Simulation summary

Task: estimate the harmonic transition-state theory on RPBE//rev-vdW-DF2 result for cyclo[CH2CHCHCHCHCH]* decomposition to C6H6* and adsorbed atomic hydrogen on the (0001) surface of ruthenium.
Answer: log10 of the forward rate constant in s⁻¹ (200 °C) 8.5, log10 of the forward rate constant in s⁻¹ (300 °C) 9.4, log10 of the forward rate constant in s⁻¹ (400 °C) 10.0 and log10 of the backward rate constant in s⁻¹ (300 °C, per site at unit coverages) 3.6

Q: What does harmonic transition-state theory on r²SCAN+rVV10//rev-vdW-DF2 give for the reaction Al(C2H5)2(Cp)* → Al(C2H5)(Cp)* + C2H5* on Al/Co-terminated CoAl(110) (remark: the same calculation in rev-vdW-DF2 missed its lab check on barriers; the program warned about an electronic state; the slab's lower magnetic state isn't used)?
A: The log10 of the forward rate constant in s⁻¹ (200 °C) is 13.0, the log10 of the forward rate constant in s⁻¹ (300 °C) is 12.9, the log10 of the forward rate constant in s⁻¹ (400 °C) is 12.9, the log10 of the backward rate constant in s⁻¹ (300 °C, per site at unit coverages) is 8.2 and the log10 of the reaction probability per collision from the gas (300 °C) is 0.0.

Task: estimate the harmonic transition-state theory on rev-vdW-DF2 result for the reaction Al(N(CH3)2)(CH3)* → Al(CH3)* + N(CH3)2* on Mo(110) (remark: this method missed its lab check on barriers).
Answer: log10 of the forward rate constant in s⁻¹ (200 °C) 9.4, log10 of the forward rate constant in s⁻¹ (300 °C) 10.0, log10 of the forward rate constant in s⁻¹ (400 °C) 10.3 and log10 of the backward rate constant in s⁻¹ (300 °C, per site at unit coverages) 7.6

Task: estimate the harmonic transition-state theory on r²SCAN+rVV10//rev-vdW-DF2 result for the reaction SiCl4* → SiCl3* + Cl* on Si-terminated C49-TiSi2(021) (axes a < c < b) (remark: the same calculation in rev-vdW-DF2 missed its lab check on barriers; DFT didn't follow the whole path).
Answer: log10 of the forward rate constant in s⁻¹ (200 °C) 5.7, log10 of the forward rate constant in s⁻¹ (300 °C) 6.8, log10 of the forward rate constant in s⁻¹ (400 °C) 7.6, log10 of the backward rate constant in s⁻¹ (300 °C, per site at unit coverages) -4.3 and log10 of the reaction probability per collision from the gas (300 °C) -6.1